VNiPt in Imm2 was studied in r2SCAN, where its elastic modulus c$_{44}$ equals 153 GPa, its elastic modulus c$_{55}$ equals 71.4 GPa and its elastic modulus c$_{66}$ equals 155 GPa.
PdSeS in C2/m was studied in r2SCAN, where its onset of interband transitions equals 0.76 eV, its fraction of incident sunlight absorbed by an opaque specimen equals 55 %, its luminous transmittance of a 10 nm thick film equals 30 %, its hyperbolic spectral bandwidth Δ(ħω) equals 0.00 eV and its mean interband ε″ (800–2500 nm) equals 8.9.
Pd7SnBi2As2 in I4/mmm was studied in r2SCAN, where its interband contribution to ε$_2$ at 3 eV equals 9.1 and its interband contribution to ε$_2$ at 5 eV equals 5.1.
Within HSE06, SrY2Te4 in Cmcm is found to have a theoretical minimum direct band gap of 1.57 eV, a bandgap calculated with spin–orbit coupling (SOC) of 0.83 eV and a theoretical E$_g$^dir (with SOC) of 1.41 eV.
Within r2SCAN, TiCo6Ge6 in P6/mmm is found to have a modulus of rigidity of 113 GPa, a modulus of elasticity in tension of 283 GPa, a Poisson's ratio σ of 0.25, a density of 8.50 g/cm3, a B of 189 GPa and a universal anisotropy index A^U of 0.14.
C$_{20}$H$_{23}$N$_3$O$_6$S$_2$ in P1 was studied in r²SCAN+rVV10, where its energy separation between the two highest valence bands equals 1.61 eV.
Within r2SCAN, InGa$_2$Sn$_3$ in Pn$\bar{3}$m is found to have an avg. Bader charge (In) of 0.19 e, an avg. Bader charge (Ga) of -0.16 e and an avg. Bader charge (Sn) of 0.05 e.
Within r²SCAN+rVV10, Pb2P2Se6 in P21/c is found to have an average volume per atom of 26 Å^3/atom.
Within r2SCAN, CaMg$_2$PtAl$_3$Ge$_2$ in Amm2 is found to have a platinum 5d occupation number per atom of 9.1, a DOS-weighted average of E − E$_F$ over occupied Pt 5d states of -4.01 eV, an aluminum 3p occupation number per atom of 2.4, a DOS-weighted average of E − E$_F$ over occupied Al 3p states of -3.68 eV, a germanium 4s occupation number per atom of 1.5 and a DOS-weighted average of E − E$_F$ over occupied Ge 4s states of -8.50 eV.
NaLiB$_2$N$_2$H$_{10}$ in P$\bar{1}$ was studied in r2SCAN, where its elastic modulus c$_{45}$ equals -2.5 GPa, its elastic modulus c$_{46}$ equals -2.5 GPa and its elastic modulus c$_{56}$ equals 1.1 GPa.
Y$_3$Ge$_6$N$_{11}$ in P4bm was studied in r2SCAN, where its energy separation between the two highest valence bands equals 0.00 eV.
CsTi$_2$Cl$_7$ in P2$_1$/m was studied in r²SCAN+U+rVV10, where its elastic modulus c$_{46}$ equals 1.3 GPa.
Ni$_{15}$CuAl$_4$ in P4/mmm was studied in r2SCAN, where its μ$_{0M}$ equals 0.30 T and its Fermi-level spin polarization equals -61 %.
Pd8Au2P in Immm was studied in r2SCAN, where its average volume per atom equals 16 Å^3/atom.
Cd$_2$ZnO$_3$ in Imm2 was studied in r2SCAN, where its density-of-states mass of conduction electrons equals 0.071 m_0, its effective density of states in the conduction band at 300 K equals 4.8e+17 cm^-3, its effective hole mass equals 1.7 m_0, its hole DOS mass m$_{dh}$ equals 2.8 m_0, its N$_V$ (300 K) equals 1.2e+20 cm^-3 and its energy separation between the two highest valence bands equals 0.00 eV.
Within r2SCAN, BaIn2Ga4 in Immm is found to have a nearest-neighbour spacing d(Ga–Ga) of 2.58 Å, a shortest In–Ga bond length of 2.65 Å and a shortest Ba–Ga bond length of 3.47 Å.
Ba$_6$Pt$_2$As in C2/m was studied in r²SCAN+rVV10, where its B$_0$ equals 14 GPa.
Within r2SCAN, MnIn$_2$SbO$_8$ in Cmmm is found to have a Curie point of 99 K, a molecular-field ordering temperature of 130 K, a θ$_{CW}$ of 130 K and a magnon energy bandwidth of 54 meV.
C$_{11}$H$_9$ClCuN$_9$ in P2$_1$/m was studied in r²SCAN+rVV10, where its hydrogen 1s occupation number per atom equals 0.6, its barycentre of the filled part of the H 1s band referenced to the valence band edge E$_v$ equals -6.28 eV, its chlorine 3p occupation number per atom equals 5.6 and its barycentre of the filled part of the Cl 3p band referenced to the valence band edge E$_v$ equals -3.05 eV.
Mg$_2$Au$_4$Sn in C2/m was studied in r2SCAN, where its interband contribution to ε$_2$ at 0.5 eV equals 119, its interband contribution to ε$_2$ at 0.75 eV equals 95, its interband contribution to ε$_2$ at 1 eV equals 64, its interband contribution to ε$_2$ at 1.25 eV equals 42, its interband contribution to ε$_2$ at 1.5 eV equals 32 and its interband contribution to ε$_2$ at 2 eV equals 21.
Within r2SCAN, La$_2$MgPd$_3$Ga$_4$ in P$\bar{4}$m2 is found to have a R at λ = 450 nm of 50 %, a R at λ = 550 nm of 54 %, a R at λ = 633 nm of 60 % and a R at λ = 650 nm of 61 %.
Within r2SCAN, Zn$_2$Sn$_3$O$_8$ in P6$_3$mc is found to have an average volume per atom of 12 Å^3/atom.
Within r2SCAN, ScNi$_4$Bi in F$\bar{4}$3m is found to have a bismuth 6p occupation number per atom of 3.6 and a DOS-weighted average of E − E$_F$ over occupied Bi 6p states of -4.52 eV.
Within r²SCAN+rVV10, CsTlCdCl$_6$ in P312 is found to have a shortest Tl–Cl bond length of 2.60 Å, a shortest Cd–Cl bond length of 2.63 Å and a shortest Cs–Cl bond length of 3.43 Å.
Within r2SCAN, Na$_2$HI in P4/nmm is found to have a density-of-states mass of conduction electrons of 0.91 m_0, an effective density of states in the conduction band at 300 K of 2.2e+19 cm^-3, an energy difference between the first and second conduction bands of 0.00 eV, an effective hole mass of 4.2 m_0, a hole DOS mass m$_{dh}$ of 8.5 m_0 and a N$_V$ (300 K) of 6.2e+20 cm^-3.
TlBrF$_2$ in C2/m was studied in HSE06, where its theoretical minimum direct band gap equals 2.69 eV, its bandgap calculated with spin–orbit coupling (SOC) equals 2.50 eV and its theoretical E$_g$^dir (with SOC) equals 2.63 eV.
Within r2SCAN, TlCd3O4 in Pmn21 is found to have an interband contribution to ε$_2$ at 0.5 eV of 0.11, an interband contribution to ε$_2$ at 0.75 eV of 0.02, an interband contribution to ε$_2$ at 1 eV of 0.12, an interband contribution to ε$_2$ at 1.25 eV of 2.1, an interband contribution to ε$_2$ at 1.5 eV of 2.1 and an interband contribution to ε$_2$ at 2 eV of 2.3.
Within r²SCAN+U, PtCr$_2$O$_6$ in Pnnm is found to have an average volume per atom of 10 Å^3/atom.
Within r2SCAN, Ag$_3$Zn$_4$F$_{12}$ in Im$\bar{3}$ is found to have an Ag atomic magnetic moment μ(Ag) of 0.23 μB.
Within r2SCAN, La$_4$CrGa$_{12}$ in Im$\bar{3}$m is found to have a DOS at E$_F$ of 0.40 per eV per atom.
MgNb$_3$Ru$_4$ in I4/mmm was studied in r2SCAN, where its modulus of rigidity equals 99.5 GPa, its modulus of elasticity in tension equals 261 GPa, its Poisson's ratio σ equals 0.31, its density equals 9.53 g/cm3, its B equals 228 GPa and its universal anisotropy index A^U equals 0.02.
C$_{12}$H$_{13}$NO$_6$ in P$\bar{1}$ was studied in HSE06, where its theoretical band gap equals 3.7 eV.